hybrid DFT (HSE06) run on ordered GaP₀.₁₂₅As₀.₆₂₅Sb₀.₂₅ [R3m] (remark: doubtful: it includes the strain energy of another functional's geometry) finished: formation enthalpy = -0.38 eV/atom
hybrid DFT (HSE06) run on Bi₃Al₃Cd₃SeS₂ [Cm] finished: formation enthalpy = -0.44 eV/atom
hybrid DFT (HSE06) run on stannite HgCu₂GeS₄ finished: formation enthalpy = -0.41 eV/atom
DFT-LDA run on Nb3CN2 [Ima2] (remark: doubtful: it includes the strain energy of another functional's geometry) finished: formation enthalpy = -1.26 eV/atom
DFT (PBEsol) run on Sn₂Au₅Ag [I4/mmm] finished: formation enthalpy = -0.05 eV/atom
hybrid DFT (HSE06) run on Na2SnCd2Te4 [C2/m] finished: formation enthalpy = -0.61 eV/atom
hybrid DFT (HSE06) run on AgLaRb₂I₆ [P3̄m1] finished: formation enthalpy = -1.49 eV/atom
DFT (r2SCAN) run on Fe₂TlNaS₄ [C2] (remark: doubtful: it relaxed to a cell whose proportions differ from the given one's by over 8%) finished: formation enthalpy = -0.74 eV/atom
MS1 run on GaTaHfC [P3̄m1] (remark: doubtful: it includes the strain energy of another functional's geometry) finished: formation enthalpy = -0.64 eV/atom
r²SCAN+rVV10 run on ordered Sc₀.₄Al₀.₆N [Imm2] finished: formation enthalpy = -1.68 eV/atom
DFT-LDA run on ScGe₂InSeS₄ [Cm] finished: formation enthalpy = -0.83 eV/atom
DFT-LDA run on Sc₂O₂S [P3̄m1] (remark: doubtful: it includes the strain energy of another functional's geometry) finished: formation enthalpy = -3.37 eV/atom [experimental value: Sc2O2S (hexagonal, P63/mmc): formation enthalpy -1828 kJ/mol (298 K)]
PET-MAD-S 1.6+D3(BJ) (machine-learned potential) run on Ga4Br3Cl [Cm] (remark: doubtful: it relaxed to a cell whose proportions differ from the given one's by over 8%) finished: formation enthalpy = -0.78 eV/atom
rev-vdW-DF2 run on LaAu2InO4 [P-3m1] finished: formation enthalpy = -1.63 eV/atom
DFT (PBEsol) run on MgYAuAg [F-43m] finished: formation enthalpy = -0.57 eV/atom
r²SCAN+rVV10 run on Zn₂AgNiSr [Cmcm] finished: formation enthalpy = -0.14 eV/atom
DFT (PBEsol) run on Si7C [Pmm2] finished: formation enthalpy = 0.13 eV/atom
DFT (r2SCAN) run on ordered Ga₀.₂₅In₀.₇₅P₀.₇₅Sb₀.₂₅ [Cm] finished: formation enthalpy = -0.26 eV/atom
DFT (r2SCAN) run on ordered Rb₀.₅K₀.₅NbO₃ [I4mm] finished: formation enthalpy = -2.73 eV/atom
DFT (PBEsol) run on ordered CsBa₀.₂₅Sr₀.₇₅Bi [I4̄2m] finished: formation enthalpy = -0.73 eV/atom
DFT (PBEsol) run on HgPb₃Se₄ [P4/mmm] finished: formation enthalpy = -0.40 eV/atom
DFT-LDA run on RuCu5 [R32] (remark: doubtful: it includes the strain energy of another functional's geometry) finished: formation enthalpy = 0.23 eV/atom
WC run on Lu₂CN₂O₂ [P6₃/mmc] (remark: doubtful: it includes the strain energy of another functional's geometry) finished: formation enthalpy = -2.18 eV/atom
MS2 run on ordered MgSn₀.₅Ge₀.₅Se₃ [R3] (remark: doubtful: it includes the strain energy of another functional's geometry) finished: formation enthalpy = -0.65 eV/atom
optPBE-vdW run on Zn2CdSe3 [I212121] finished: formation enthalpy = -0.54 eV/atom
PET-OMat-S+D3(BJ) (machine-learned potential) run on InHgRbBr₆ [P312] finished: formation enthalpy = -1.16 eV/atom
r²SCAN+D3(BJ) run on Pd₃TeSe₅ [P3m1] finished: formation enthalpy = -0.32 eV/atom
LDA+SOC run on Pd₂BaSb [R3̄m] (remark: doubtful: it includes the strain energy of another functional's geometry) finished: formation enthalpy = -0.72 eV/atom
PET-OMAD-S (machine-learned potential) run on ZrY₂Mg₃ [P4/mmm] finished: formation enthalpy = -0.01 eV/atom
DFT-LDA run on NiCr₄AgTe₈ [F4̄3m] (remark: doubtful: it includes the strain energy of another functional's geometry) finished: formation enthalpy = -0.04 eV/atom
DFT-LDA run on Ga₄CdSb₄Te [R3m] (remark: doubtful: it includes the strain energy of another functional's geometry) finished: formation enthalpy = -0.14 eV/atom
hybrid DFT (HSE06) run on CuLi₄NBr₂ [Immm] finished: formation enthalpy = -1.01 eV/atom